Computed values

According to r2SCAN ΔSCF on r2SCAN+rVV10 geometries, a C atom (bonded to H, N and 2 C; one of 2 alike) of intact adsorbed SiH3(NiPr2) on pristine (0001) facet of β-phase Si3N4 (adsorbate coverage of 0.67 per nm²) (remark: not checked against measurements; the surface is metastable, as it has a lower form; at best metastable, as a reacted form is lower) has a core-level C 1s binding-energy shift (relative to C bonded to H, N and 2 C in gaseous SiH3(NiPr2)) of 0.87 eV, an initial-state part of the C 1s shift (relative to C bonded to H, N and 2 C in gaseous SiH3(NiPr2)) of 2.06 eV and a final-state (screening) part of the C 1s shift (relative to C bonded to H, N and 2 C in gaseous SiH3(NiPr2)) of -1.19 eV.
At the HSE06 ΔSCF on r2SCAN+rVV10 geometries level, a C atom (in C9H21O3Ti; bonded to H, O and 2 C; one of 3 alike) of the adsorbed product of the step O-SiMe3* + Ti(OiPr)4 → O-Ti(OiPr)3* + SiMe3(OiPr) (earlier: SiMe3(NMe2) binds at O-H and loses NMe2 as HNMe2) on α-cristobalite SiO2(101) slab with single (Q3) silanols at a coverage of 4.9 nm⁻² (adsorbate coverage of 0.61 per nm²) (remark: not checked against measurements; the product may have lower forms) shows a core-level C 1s binding-energy shift (relative to C bonded to H, O and 2 C in gaseous Ti(OiPr)4) of 0.40 eV.
According to r2SCAN ΔSCF on r2SCAN+rVV10 geometries, a C atom (bonded to H, 2 C and Pt; one of 4 alike) of intact adsorbed Pt(MeCp)Me3 on clean monoclinic HfO2(-111) surface (adsorbate coverage of 0.76 per nm²) (remark: not checked against measurements) has a core-level C 1s binding-energy shift (relative to C bonded to H, 2 C and Pt in gaseous Pt(MeCp)Me3, a mean over 4 such atoms) of -0.02 eV, an initial-state part of the C 1s shift (relative to C bonded to H, 2 C and Pt in gaseous Pt(MeCp)Me3, a mean over 4 such atoms) of 0.84 eV and a final-state (screening) part of the C 1s shift (relative to C bonded to H, 2 C and Pt in gaseous Pt(MeCp)Me3, a mean over 4 such atoms) of -0.86 eV.
According to PBEsol ΔSCF on r2SCAN+rVV10 geometries, a C atom (in C9H24HfN3; bonded to 3 H and N; one of 3 alike) of the adsorbed product of the step O-H* + Hf(NEtMe)4 → O-Hf(NEtMe)3* + HNEtMe on hydroxyl-covered monoclinic ZrO2(-111) with a bridging OH density of 4.5 × 10¹⁴ cm⁻² (adsorbate coverage of 0.75 per nm²) (remark: not checked against measurements; the product may have lower forms) has a C 1s binding-energy shift relative to gas-phase Hf(NEtMe)4 (C bonded to 3 H and N), averaged over 4 atoms of this kind of -0.50 eV.
According to r2SCAN ΔSCF on r2SCAN+rVV10 geometries, a C atom (in C2H5Zn; bonded to 3 H and C) of the adsorbed product of the step Ge-H* + ZnEt2 → Ge-ZnEt* + C2H6 on Ge(100)-(2×1), with one H on each dimer atom (coverage 0.78 per nm²) (remark: not checked against measurements; the product may have lower forms) has a C 1s XPS binding-energy shift relative to C bonded to 3 H and C in gaseous diethylzinc (DEZ) of -1.13 eV, an initial-state part of the C 1s shift (relative to C bonded to 3 H and C in gaseous ZnEt2) of 0.34 eV and a screening part of the C 1s XPS binding-energy shift relative to C bonded to 3 H and one C in gas-phase DEZ of -1.47 eV.
According to r2SCAN ΔSCF on r2SCAN+rVV10 geometries, a C atom (bonded to H and 2 C; one of 3 alike) of intact adsorbed pyridine on Si(100)-(2×1), with one F on each dimer atom (coverage 0.85 per nm²) (remark: not checked against measurements; at best metastable, as a reacted form is lower; less sure, as electrons probably drifted into a level that the hole pulls down) has a ΔE_B(C 1s) vs. C bonded to H and 2 C in pyridine gas, averaged over 3 such atoms of 0.89 eV and a final-state (screening) part of the C 1s shift (relative to C bonded to H and 2 C in gaseous pyridine, a mean over 3 such atoms) of -1.65 eV.
At the r2SCAN ΔSCF on r2SCAN+rVV10 geometries level, a C atom (in a molecule with no bond to the surface; bonded to 3 H and Si; 3.2 Å above the adsorbate-free surface's top heavy atom; one of 2 alike) of intact adsorbed SiMe3(OMe) on Ru(0001) surface with a 1/4 ML p(2×2) oxygen adlayer in hcp hollow sites (adsorbate coverage of 0.99 per nm²) (remark: not checked against measurements; the hole is probably overscreened in this small cell) shows a core-level C 1s binding-energy shift (relative to C bonded to 3 H and Si in gaseous SiMe3(OMe), after adding the adsorbate-free surface's work function) of -0.08 eV and a final-state (screening) part of the C 1s shift (relative to C bonded to 3 H and Si in gaseous SiMe3(OMe), after adding the adsorbate-free surface's work function) of -1.29 eV.
At the PBEsol ΔSCF on r2SCAN+rVV10 geometries level, a C atom (bonded to O and Ni, and to Ni of the surface; one of 2 alike) of intact adsorbed Ni(CO)4 on clean NiSi(010) slab (Miller indices referred to the Pnma cell with b shortest) (adsorbate coverage of 0.89 per nm²) (remark: not checked against measurements; the thin slab distorts; the surface is metastable, as it has a lower form; partly dissociated, with a bond stretched by over 18%; at best metastable, as a reacted form is lower) shows a C 1s CLS with the bare substrate's work function added, vs. gaseous Ni(CO)4 (C site bonded to O and Ni) of -3.15 eV.
At the RPBE ΔSCF on r2SCAN+rVV10 geometries level, a C atom (in C2H6NSi; bonded to 3 H and N; one of 2 alike) of reacted SiH3(NMe2) (split into C2H6NSi (on Mo) and 3 × H (on Mo)) on clean (110) surface of molybdenum (adsorbate coverage of 0.89 per nm²) (remark: not checked against measurements; other products may be lower; the hole is probably overscreened in this small cell; a charge-transfer final state, so the main line may lie higher) shows a core-level C 1s binding-energy shift (relative to C bonded to 3 H and N in gaseous SiH3(NMe2), after adding the adsorbate-free surface's work function) of -1.21 eV.
According to PBEsol ΔSCF on r2SCAN+rVV10 geometries, a C atom (bonded to 2 H and 2 F) of intact adsorbed CH2F2 on pristine (0001) facet of α-phase Al2O3 (adsorbate coverage of 0.73 per nm²) (remark: not checked against measurements; less sure, as electrons probably drifted into a level that the hole pulls down) has a C 1s binding energy minus that of C coordinated by 2 H and 2 F in gas-phase CH2F2 of -0.82 eV.
According to HSE06 ΔSCF on r2SCAN geometries, the complex formed by a chlorine atom occupying a carbon lattice site and a gallium atom occupying a silicon lattice site in 4H-SiC (4H polytype, charge +2, on the C site with 4 Si at 1.89 Å and the Si site with 4 C at 1.89 to 1.90 Å, atom: C with 3 Si at 1.85 to 1.87 Å and 1 Ga at 1.93 Å, 1.9 Å from the defect) (remark: such values missed their lab check) has a C 1s core-level shift relative to the same site in the perfect crystal of 0.38 eV and a C 1s binding energy minus its site-averaged value in the defect-free lattice of 0.40 eV.
At the PBEsol ΔSCF on r2SCAN+rVV10 geometries level, a C atom (bonded to H and 2 C) of intact adsorbed hexafluoroacetylacetone (enol) on pristine AlN(10-10) (adsorbate coverage of 1.08 per nm²) (remark: not checked against measurements; at best metastable, as a reacted form is lower) shows a chemical shift ΔE_b of the C 1s binding energy relative to the C site bonded to H and 2 C in gas-phase hfacH of -2.11 eV.